Calculated properties

When a vacancy of Si next to interstitial H in zinc-blende SiGe [F-43m] (an ordered alloy, charge -1, spin 1, about C3v symmetry, nucleus: Ge with 4 Si at 2.40 to 2.42 Å, 4.09 Å from the atom with the most spin, mean of 6 alike) is calculated with r2SCAN on HSE06 geometries, the Voronoi spin population of the atom is 0.031 electrons. We ran r2SCAN on HSE06 geometries on germanium replacing silicon adjacent to an oxygen interstitial ($\mathrm{Ge_{Si}}$–$\mathrm{O_{i}}$) in beta-Si$_3$N$_4$ [No. 176] (charge -1, spin 1/2, about C1 symmetry, nucleus: Si with 4 N at 1.71 to 1.74 Å, 2.84 Å from the atom with the most spin) (remark: this charge is never the stable one) and found that its Voronoi spin population of the atom is 0.000 electrons. We ran PBEsol on HSE06 geometries on interstitial B in monoclinic HfO2 [P21/c] (charge 0, spin 1/2, about C1 symmetry, nucleus: Hf with 7 O at 2.04 to 2.23 Å, 2.97 Å from the atom with the most spin) (remark: this charge is never the stable one) and found that its Voronoi spin population of the atom is 0.021 electrons. We ran r2SCAN on HSE06 geometries on nitrogen replacing carbon adjacent to a fluorine interstitial ($\mathrm{N_{C}}$–$\mathrm{F_{i}}$) in 4H-SiC (4H polytype, charge +1, spin 1/2, on the quasi-cubic site of C, about Cs symmetry, nucleus: F with 2 Si at 1.63 to 2.00 Å, part of the defect, 1.95 Å from the atom with the most spin) (remark: this charge is never the stable one) and found that its Voronoi spin population of the atom is 0.082 electrons. We ran HSE06 on tin at a substitutional site adjacent to zinc at a substitutional site (SnSi–ZnSi) in Si (charge -1, spin 1/2, about C3v symmetry, nucleus: Si with 1 Zn at 2.33 Å and 3 Si at 2.33 to 2.35 Å, 3.83 Å from the atom with the most spin, mean of 3 alike) and found that its Voronoi spin population of the atom is 0.030 electrons, its s-orbital spin population in the atom's PAW sphere is 0.001 electrons, its PAW-sphere p spin population of the atom is 0.010 electrons and its d-orbital spin population in the atom's PAW sphere is 0.002 electrons. When tin replacing silicon adjacent to the oxygen self-interstitial ($\mathrm{Sn_{Si}}$–$\mathrm{O_{i}}$) in low quartz (SiO$_2$) (charge +1, spin 1/2, about C1 symmetry, nucleus: Si with 4 O at 1.59 to 1.62 Å, 5.17 Å from the atom with the most spin) is calculated with r2SCAN on HSE06 geometries, the Voronoi spin population of the atom is 0.000 electrons. We ran PBEsol on HSE06 geometries on lanthanum replacing zirconium (LaZr) in HfZrO$_4$ [No. 7] (polar orthorhombic phase, Hf and Zr in alternate (001) planes, charge 0, spin 1/2, about C1 symmetry, nucleus: Hf with 7 O at 2.02 to 2.27 Å, 4.02 Å from the atom with the most spin) (remark: a lower, rearranged state exists) and found that its Voronoi spin population of the atom is 0.007 electrons. We ran HSE06 on oxygen replacing phosphorus (OP) in InP (charge 0, spin 1/2, about Td symmetry, nucleus: P with 4 In at 2.56 Å, 10.22 Å from the atom with the most spin, mean of 4 alike) and found that its Voronoi spin population of the atom is 0.001 electrons.